First-principles data

| Compound | Symmetry | System | Functional | Shortest Bi–O separation, defect charge +1 [Å] | Magnitude of the Bi displacement from its lattice site for defect charge +1 [Å] | Shortest Bi–O separation, defect charge -1 [Å] | Magnitude of the Bi displacement from its lattice site for defect charge -1 [Å] |
|---|---|---|---|---|---|---|---|
| monoclinic ZrO₂ | P2₁/c, No. 14 | Bi on the Zr site | DD-RSH-CAM | 2.05 | 0.04 | 2.16 | 0.09 |